Simulation summary

When an antiparallel bilayer of ZrSe2 in AbC CbA stacking (at -4% biaxial strain, sites lettered from the bottom, anions in capitals) is calculated with HSE06-D3(BJ) on r2SCAN+rVV10 geometries (remark: not checked against measurements; sensitive to the layer spacing, which this method didn't relax), the E_tot − E_tot(AbC AcB stacking) is 115.33 meV per unit cell.
We ran r2SCAN+rVV10 on wurtzite GaN with Y on 16.7% of the cation sites ((0001) film at -1% biaxial strain, one quasi-random Ga40Y8N48 cell, single domain) (remark: not checked against measurements) and found that its e33 piezoelectric coefficient is 1.13 C m⁻², its e31 piezoelectric coefficient is -0.65 C m⁻², its e15 piezoelectric coefficient is -0.43 C m⁻² and its substrate-clamped piezoelectric coefficient (e31,f) is -1.10 C m⁻².
We ran rev-vdW-DF2 on HCOOH adsorbed on the Cu (111) facet and found that its ΔE_ZPE upon adsorption is 0.01 eV, its net adsorbate charge (Bader partitioning of the electron density) is -0.05 e, its adsorption-induced work function change at a coverage of one adsorbate per 0.9 nm² is -0.64 eV and its maximum harmonic vibrational wavenumber of the adsorbate is 3028 cm⁻¹.
When Si–O bond cleavage in Si(OSiH3)2(OCH3)-OSiH3 (a cluster model of SiO2) by HF2⁻ in aqueous solution (3 added explicit waters, c(etchant) = 1 mol/L, along the associative path) is calculated with LC-ωPBE-D3(BJ)/SMD//B3LYP-D4 (remark: this method missed its lab check; the change with temperature is unreliable), the log₁₀(k_TST/s⁻¹) per bond (80 °C, [etchant] = 1 M) is 1.2.
We ran HSE06 hybrid DFT on an arsenic interstitial in tetragonal rutile tin dioxide (remark: a lower state may be missing; an unsure finite-size correction; the host's gap may be too narrow; the guest may have taken a host atom's site; this method missed its lab check) and found that its (+3/+5) level relative to the valence band maximum is 1.39 eV and its (+3/+5) level's depth below the conduction band minimum is 1.47 eV.
We ran RPBE on a periodically ordered alloy containing 1 Ti_Si per 16 Si lattice sites in Si (silicon) in Fd-3m, #227 (charge-neutral Si15Ti cell with F-43m symmetry, under [111] uniaxial tensile stress, remaining stresses zero) and found that its Cauchy stress at 15% tensile strain is 14.8 GPa, its Cauchy stress at 17.5% tensile strain is 15.5 GPa, its Cauchy stress at 20% tensile strain is 15.3 GPa and its Cauchy stress at 22.5% tensile strain is 12.9 GPa.
We ran RPBE//r2SCAN+rVV10 on the etch reaction MgF2(s) + NH3(g) → MgF2(NH3)(g) of MgF2 in its bulk form in P42/mnm (remark: only r2SCAN+rVV10 has a lab check's verdict) and found that its ΔE_rxn per atom removed (overall reaction) is 2.00 eV.
When the C–vacancy complex in cubic V (vanadium) in Im-3m, #229 (6 V in the C coordination shell, counting the energy to form the vacancy, C chemical potential set by diamond) is calculated with r2SCAN meta-GGA (remark: not checked against measurements; run without spin, though r2SCAN would give the crystal moments), the E_sol (no ZPE) is 0.99 eV.
We ran r2SCAN+rVV10 on the reaction Ga* + 3 F* + 2 HCl(g) → Ga vacancy + GaFCl2(g) + 2 HF(g) at a top Ga atom (originally bonded to 3 F and 2 O) on fluorinated β-Ga2O3(010) with 11.6 F/nm² (1.37 nm² supercell) (remark: this method missed its lab check on which materials etch; the surface is metastable, as it has a lower form) and found that its ΔE_rxn per atom removed (overall reaction) is 4.17 eV.
We ran HSE06 on r2SCAN geometries on an O atom (bonded to 1 In, 1 Ga and 1 Zn; 2.56 Å from the defect) at interstitial H (charge +1; as a hydroxyl; nearest metals Ga at 2.4 Å, Zn at 2.4 Å, Zn at 2.5 Å, Zn at 2.8 Å and Ga at 2.9 Å) in amorphous InGaZnO4 (remark: such values missed their lab check; a learned potential made the glass) and found that its ¹⁷O C_Q is -3.09 MHz.
We ran DFT (PBEsol) on the band of the bend of OH bonded to two Al (the 4th highest in wavenumber of 4 such; one mode per cell) at the reacting site before the step O-H* + SiMe3Cl → O-SiMe3* + HCl on hydroxylated (0001) surface of α-Al2O3 at a bridging OH coverage of 15.3 nm⁻² (1.4 nm² surface cell) (remark: not checked against measurements; less sure, as it couples to atoms that were held; rough, from few k-points) and found that its in-plane IR intensity per cell (x + y) is 660 km/mol.
We ran r2SCAN + spin-orbit coupling + Boltzmann transport with a constant relaxation time on RbTe2O6 in Fd-3m (r2SCAN structure) (remark: the same calculation in r2SCAN missed its lab check on Hall coefficients for a constant mean free path; its Fermi surface is small, so slight doping could change this greatly; the mean Hall coefficient's sign depends on the scattering that is assumed) and found that its 295 K ordinary Hall coeff. (low field, − for electrons, + for holes) is -20.7 ×10⁻¹⁰ m³/C.